DFT results

## CaSn0.375Zr0.625O3 [Pnma], random alloy
r²SCAN results
average tin–oxygen nearest-neighbour (NN) separation: 2.07 Å
average zirconium–oxygen nearest-neighbour (NN) separation: 2.10 Å

## Ni0.733Rh0.267Al [Pm-3m, #221], random alloy
r²SCAN results
average nickel–aluminum nearest-neighbour (NN) separation: 2.50 Å
average rhodium–aluminum nearest-neighbour (NN) separation: 2.54 Å

## PdTe0.25Sb0.75 [P63/mmc, #194], random alloy
r²SCAN results
average palladium–tellurium nearest-neighbour (NN) separation: 2.81 Å
average palladium–antimony nearest-neighbour (NN) separation: 2.76 Å

## Ni2Ge0.25Fe0.75O4 [Fd-3m, #227], random alloy
r2SCAN+U results
average germanium–oxygen nearest-neighbour (NN) separation: 1.77 Å
average iron–oxygen nearest-neighbour (NN) separation: 1.91 Å